DFT results

Hf<sub>2</sub>TiPt<sub>9</sub> (P4/mmm), neutral nitrogen at an interstitial site (N<sub>i</sub>), supercell of 24 atoms; r²SCAN; density of states within about 0.4 eV of the Fermi level 0.362 states/eV per atom
TaW2SnS8, neutral S vacancy (next to 1 Ta and 2 W) in a sheet, 36-atom cell; GGA-PBEsol; density of states within about 0.4 eV of the Fermi level 0.362 states/eV per atom